Within GGA-PBEsol, a single Ta adatom on β-Si3N4(10-10) with 4.5 NH2 and 4.5 NH per nm² (unreacted on the surface) (remark: the same calculation in r2SCAN+rVV10 missed its lab check) is found to have a −E$_{ads}$, relative to the free atom (positive for stable adsorption) of 2.03 eV.